Calculated properties

| compound | symmetry | functional | V/N [Å³ per atom] |
|---|---|---|---|
| Sb2STe2 | R-3m | HSE06+D3 | 29.3 |